DFT results

SrSe2Te [P-421m] / GLLB-SC / theoretical Eg 1.91 eV